Q: What does DFT-r2SCAN give for a neutral Si-on-Ge antisite in Sn2GeSi in I-42d (32-atom cell, from the pure elements)?
A: The defect formation enthalpy ΔH_f is 0.24 eV.